Calculated properties

Calculations on Al diffusing along the (20-21)[1-210] STGB of hcp Ru with r2SCAN (remark: this method missed its lab check) yield an E_segr vs the solute in its ground-state site in bulk Ru (<0 = bound) of -0.61 eV.